Simulation summary

Compound; Symmetry; Case; Theory; Remark; Result
monoclinic BiSbSeTe2; C2/m; atomically thin sheet, layer number N = 1; PBE+D3; -; electron affinity χ 4.42 eV
monoclinic Ga5Al2As7; Cm; neutral As self-interstitial, 42-atom supercell, elemental reference states; PET-OMat-S (machine-learned potential); -; defect formation energy 2.92 eV
α-platinum dioxide; P-3m1; atomically thin sheet, layer count 3; r2SCAN+D3(BJ); -; cleaving energy 0.50 J m-2
orthorhombic NbW3C4; Imm2; -; PET-OMat-S (machine-learned potential); without LO-TO splitting; highest phonon wavenumber at q = 0 (without LO–TO splitting) 752 cm^-1